DFT results

## Ta$_3$N$_5$(011) (pseudobrookite structure)–Rh(001) interface
r2SCAN+rVV10 results
spacing: 0.70 Å

## MoN-ended MoN(11$\bar{2}$0) (δ-MoN structure)–Pt(001) interface
r2SCAN+rVV10 results
spacing: 1.95 Å

## ZrO$_2$(001) (baddeleyite structure)–Ru(0001) interface
r2SCAN+rVV10 results
spacing: 1.67 Å

## Y$_2$Si$_2$O$_7$(110) (thortveitite structure)–Ir(111) interface
r2SCAN+rVV10 results
spacing: 2.20 Å

## AlPO$_4$(10$\bar{1}$2) (berlinite structure)–Ag(001) interface
r2SCAN+rVV10 results
spacing: 2.22 Å

## Nb$_2$O$_5$(110) (B-type pentoxide structure)–W(110) interface
r2SCAN+rVV10 results
spacing: 1.36 Å

## MgWO$_4$($\bar{1}$11) (wolframite structure)–Sb(0001) interface
r2SCAN+rVV10 results
spacing: 2.35 Å

## HfO$_2$(100) (polar orthorhombic hafnia structure)–Rh(111) interface
r2SCAN+rVV10 results
spacing: 1.64 Å